r²SCAN+rVV10 run on MnCl2 surface with (10-14) orientation, top Mn atom (originally bonded to 5 Cl) carrying 2 HCOO (the surface has 2 Cl fewer), 1.58 nm² supercell finished: q_Bader(Mn) = 1.46 e, Σq_Bader over the ligands = -1.57 e, outward displacement of the Mn atom = 0.08 Å, length of the shortest bond between Mn and a surface atom = 2.37 Å, number of bonds still linking the Mn atom to the surface = 3
r2SCAN meta-GGA run on HfSiO4 (I41/amd), Mn on Si's site (remark: this charge state isn't settled) finished: Bader charge on Mn for defect charge state q = +3 = 2.09 e
r2SCAN meta-GGA run on Ga7AlAs8 (F-43m, no. 216), Mn at the Ga position, ordered alloy, Wyckoff position 4a, coordinated by 4 As at an average distance of 2.46 Å finished: Bader charge on Mn for defect charge state q = 0 = 0.94 e, Bader charge on Mn for defect charge state q = -1 = 0.94 e
r2SCAN meta-GGA run on hawleyite (CdS), Mn at the Cd position finished: Bader charge on Mn for defect charge state q = 0 = 1.24 e